Calculated properties

crystal  case  method  remark  principal ⁷⁵As hyperfine value (smallest in size) [MHz]  principal ⁷⁵As hyperfine value (middle in size) [MHz]  principal ⁷⁵As hyperfine value (largest in size) [MHz]
zinc-blende GaAs  Mn-for-Ga substitution, charge 0, spin 2, about C3v symmetry, nucleus: As with 3 Ga at 2.43 to 2.44 Å and 1 Mn at 2.50 Å, 2.5 Å from the atom with the most spin, mean of 3 alike  HSE06  the isotropic part lacks core polarization; in a test radical the isotropic part was over 25% off the all-electron value  -1.93  7.60  9.62